Computed values

BaAg2Te2 (No. 164); DFT-HSE06; electron effective mass: 0.15 m_e
NbHf2SiC4 (No. 156); r2SCAN+D3(BJ); density of states within about 0.2 eV of the Fermi level: 0.401 states/eV per atom
RbLiCaTe2 (No. 119); PET-OMAD-S (machine-learned potential); shear modulus (Hill average): 5.32 GPa; Young's modulus (Hill average): 14.21 GPa; elastic constant C11: 29.27 GPa; elastic constant C12: 8.99 GPa; elastic constant C13: 7.27 GPa; elastic constant C33: 24.23 GPa
Cu3SeS (R3); r2SCAN+SOC; volume: 15.9 Å³/atom